BN (No. 42), +1.5% biaxial strain in the (010) plane by DFT-LDA → ΔE vs. the undeformed cell 12.49 meV per atom, avg. in-plane stress (+ = tension) 16.15 GPa
Ni3CuAl4 (No. 166), -2% biaxial strain in the (0001) plane by SevenNet-l3i5 (machine-learned potential) → ΔE vs. the undeformed cell 9.134 meV per atom, avg. in-plane stress (+ = tension) -6.157 GPa
WNb3Se7Te (P3m1), +0.75% biaxial strain in the (0001) plane by r2SCAN+D3(BJ) → ΔE vs. the undeformed cell 1.317 meV per atom, avg. in-plane stress (+ = tension) 1.435 GPa
Zr3P2S3 (No. 189), -1% uniaxial strain along [0001] by PET-OMAD-S (machine-learned potential) → ΔE vs. the undeformed cell 0.821 meV per atom, stress along the uniaxial loading direction (positive for tension) -1.352 GPa
TaWMo (No. 42), +3% uniaxial strain along [100] by PET-OMat-S (machine-learned potential) → ΔE vs. the undeformed cell 12.70 meV per atom, stress along the uniaxial loading direction (positive for tension) 8.105 GPa
ordered Ta0.5Nb0.5P (No. 44), +3% biaxial strain in the (001) plane by PET-OMAD-S (machine-learned potential) → ΔE vs. the undeformed cell 29.24 meV per atom, avg. in-plane stress (+ = tension) 10.00 GPa
CdPbSSe (No. 160), +1.6% biaxial strain in the (0001) plane, other dimensions held by DFT (PBEsol) → ΔE vs. the undeformed cell 5.102 meV per atom, avg. in-plane stress (+ = tension) 2.240 GPa
MgZn3O4 (P3m1), +1.6% biaxial strain in the (0001) plane by rigid-ion Morse (force field) → ΔE vs. the undeformed cell 2.842 meV per atom, avg. in-plane stress (+ = tension) 2.281 GPa
Pb5Ge11 (P3m1), +1% biaxial strain in the (0001) plane by DFT (PBEsol) → ΔE vs. the undeformed cell 1.744 meV per atom, avg. in-plane stress (+ = tension) 0.948 GPa
WGeSi (I4mm), -2% biaxial strain in the (001) plane by PET-OMat-S (machine-learned potential) → ΔE vs. the undeformed cell 15.90 meV per atom, avg. in-plane stress (+ = tension) -9.065 GPa
Hg3STe2 (No. 156), +0.75% uniaxial strain along [0001] by DFT-LDA → ΔE vs. the undeformed cell 0.316 meV per atom, stress along the uniaxial loading direction (positive for tension) 0.456 GPa
CdSnTe3 (No. 160), +4.5% uniaxial strain along [1-100], other dimensions held by PET-OMat-S (machine-learned potential) → ΔE vs. the undeformed cell 6.677 meV per atom, stress along the uniaxial loading direction (positive for tension) 1.110 GPa